Calculations on Sr2CuGe (space group Amm2) with WC (remark: doubtful: it includes the strain energy of another functional's geometry) yield an E_f of -0.35 eV/atom.
Calculations on Pt5Rh (space group C2/m, #12) with rVV10 (remark: doubtful: it includes the strain energy of another functional's geometry) yield an E_f of 0.04 eV/atom.
Calculations on PtAsTe (space group Pmn21, #31) with r²SCAN yield an E_f of -0.36 eV/atom.
Calculations on Au3Cr (space group Pm-3m, #221) with PBEsol yield an E_f of 0.11 eV/atom.
Calculations on Pb6SeTe5 (space group C2/m) with PET-OMAD-S (machine-learned potential) yield an E_f of -0.39 eV/atom.
With r²SCAN, we obtain for B4AsP3 (space group P-43m, #215) an E_f of -0.38 eV/atom.
With PBEsol, we obtain for PbHfO3 (space group R3m) an E_f of -2.57 eV/atom.
With PBEsol, we obtain for MgO (space group P42/mnm) an E_f of -2.63 eV/atom. As measured, MgO (Fm-3m) has a formation enthalpy of -601.7 kJ/mol, or -3.1181 eV/atom (298.15 K, coarse-grained).